{"formula": "melt-quenched amorphous Fe₆₉Co₁₈Y₁₃", "xc": "DFT-r2SCAN", "remark": "a learned potential made the glass", "mass per unit volume [g/cm³]": 7.12}
{"formula": "glassy Si₀.₆₂Sr₀.₃₈O₀.₈₆₁N₀.₅₀₆", "xc": "r2SCAN+rVV10", "remark": "a learned potential made the glass", "mass per unit volume [g/cm³]": 3.58}
{"formula": "glassy In₂₀Ge₁₀As₆Se₆₄", "xc": "r2SCAN+rVV10", "remark": "a learned potential made the glass", "mass per unit volume [g/cm³]": 4.94}
{"formula": "glassy 77HfO₂·23BaO", "xc": "r2SCAN+rVV10", "remark": "a learned potential made the glass", "density (d) [g/cm³]": 8.170, "modulus of elasticity in tension [GPa]": 97.355, "average number of nearest neighbors per cation": 6.427, "average nearest-neighbor bond length [Å]": 2.284, "formation energy [eV/atom]": -3.653}